Calculated properties

## GaAuTe$_{2}$ (#1)
HSE06+D3(BJ) results
electronic density of states near the Fermi level (within about 0.2 eV): 0.019 states/eV per atom

## AgCu$_{4}$Au (#216)
TM results
electronic density of states near the Fermi level (within about 0.2 eV): 0.331 states/eV per atom

## VHf$_{3}$P$_{4}$ (#156)
HSE06 results
electronic density of states near the Fermi level (within about 0.2 eV): 0.274 states/eV per atom
spin polarisation in the vicinity of the Fermi level: -6.07 %

## famatinite Cu3SbS4 (I-42m)
LDA results
electronic density of states near the Fermi level (within about 0.2 eV): 0.199 states/eV per atom

## PtZrSe$_{2}$Te$_{2}$ (#156), uniaxial strain ∥ [11-20]: +1.5%, transverse dimensions constant
rVV10 results
electronic density of states near the Fermi level (within about 0.2 eV): 0.234 states/eV per atom
E(ε) − E(0): 1.874 meV/atom
stress along the uniaxial loading direction (positive for tension): 1.530 GPa

## NiAuSn (I4/mmm), -0.75% uniaxial strain along [100]
HSE06 results
electronic density of states near the Fermi level (within about 0.2 eV): 0.444 states/eV per atom
E(ε) − E(0): 0.246 meV/atom
stress along the uniaxial loading direction (positive for tension): -0.593 GPa

## Al$_{2}$Ag$_{2}$La (#139)
r2SCAN results
electronic density of states near the Fermi level (within about 0.2 eV): 0.558 states/eV per atom
direction-averaged Drude plasma frequency: 5.332 eV
unscreened plasma energy in the basal plane: 4.968 eV
c-axis unscreened plasma energy: 5.996 eV
mean ρ$_{0}$ × λ over crystal directions: 12.30 10⁻¹⁶ Ω m²
in-plane ρλ product: 14.13 10⁻¹⁶ Ω m²

## Y$_{3}$MgN (#221)
HSE06 results
electronic density of states near the Fermi level (within about 0.2 eV): 0.908 states/eV per atom
polycrystalline shear modulus in the Voigt-Reuss-Hill approximation: 48.52 GPa
E$_{Hill}$: 120.2 GPa
single-crystal elastic constant C11: 120.9 GPa
single-crystal elastic constant C12: 54.24 GPa
single-crystal elastic constant C44: 62.40 GPa